Within r2SCAN+rVV10, As1 Sn2 Te1 (R-3m) is found to have a calculated VBM–CBM gap of 0.0 eV.

Cr2B3 (Cmcm) was studied in r²SCAN, where its mass per unit volume equals 5.69 g/cm³, its cohesion energy equals 5.48 eV atom⁻¹ and its DOS at the Fermi level equals 0.438 per eV per atom. In the lab, it shows a density of 5.6 g/cm³ (theoretical density).

Within r²SCAN, O2 Pb1 Zn1 (Ima2) is found to have a κL along the highest-κ direction at 300 K (r2SCAN, BTE) of 2.29 W m-1 K-1.

Ca2 O4 V1 (P21/c) was studied in r2SCAN+U, where its mass per unit volume equals 3.50 g/cm³ and its energy above the lowest-energy combination of other phases equals 48 meV atom⁻¹.

Within r2SCAN+rVV10, Ba3 Mg1 S3 Te2 (Imm2) is found to have a magnetic moment per atom of 0.0 Bohr magnetons per atom.

A (100)-oriented surface of In11 N12 Y1 (Cmc21) was studied in r2SCAN+rVV10, where its E_surf equals 1.7 J/m².

As10 Co9 Cs5 Cu1 (I-4) (double counting: fixed, bands: r2scan, kelvin: 600, wavelength: 5000) was studied in r2SCAN+DMFT at 600 K with no U on the anions and a fixed double counting, paramagnetic, from the conductivity under 0.5 eV, where its plasma energy ħω_p from σ1(ω) below 0.5 eV in dynamical mean-field theory equals 3.15 eV.

A (010)-oriented surface of barium orthotellurate (P21/c) was studied in r²SCAN, where its E_surf equals 0.9 J/m².

Within r2SCAN, intrinsic part, bands filled at 300 K, As5 Pd4 Pt16 Se11 (P1) is found to have a r2SCAN spin Hall conductivity with spin polarization parallel to the spin current of 422 ħ/e S/cm and a spin-Hall conductivity (SHC) at the r²SCAN level of 232 ħ/e S/cm.

Within linear response in r2SCAN, Ca1 Cu1 Ni1 P2 (P4/nmm) is found to have a r2SCAN electron-phonon coupling strength of 0.29.

Within HSE, MgZn3O4 (Pm-3m) (temperature: 300) is found to have a phonon thermal conductivity in the direction of highest conductivity at 300 K from HSE06 Boltzmann transport calculations of 12.43 W m-1 K-1, a direction-averaged LTC in the isotopically pure limit at 300 K (phonon BTE at the HSE06 level) of 12.58 W m-1 K-1, a fraction of the scattering of heat-carrying phonons arising from four-phonon (4ph) processes in an HSE06 Boltzmann transport calculation at 300 K of 14.0 %, a HSE06 BTE mean free path Λ50 at 50% thermal conductivity accumulation at 300 K of 176.5 nm, a lattice thermal conductivity along the a axis at 300 K from the Boltzmann transport equation with HSE06 of 12.43 W m-1 K-1 and a BTE-calculated LTC along the b axis at 300 K using HSE06 of 12.43 W m-1 K-1.

Within r2SCAN+rVV10, Pb2 Se11 (P21212) is found to have an enthalpy of formation of -0.2 eV atom⁻¹.